DFT results

Crystal; System; Method; Remark; Core-level Hf 4f7/2 binding energy (from the vacuum level of the adsorbate-free surface, calibrated to one measured line) [eV]
hydroxylated monoclinic HfO₂(1̄11) surface (2.3 terminal OH/nm², 2.3 bridging OH/nm²); "surface Hf atom (bonded to 6 O, and to N of the adsorbate; 1.7 Å below the adsorbate-free surface's top heavy atom) beside the adsorbed product of the step O-H* + O-Hf(NEtMe)3* → (O)2Hf(NEtMe)2* + HNEtMe (earlier: Hf(NEtMe)4 binds at O-H and loses NEtMe as HNEtMe), surface coverage 0.76 nm⁻²"; HSE06 ΔSCF on r2SCAN+rVV10 geometries; "its lab check passed, but had no case like this; its calibration, in a metal, may not carry over; the product may have lower forms; less sure for a transition metal in a compound"; 21.36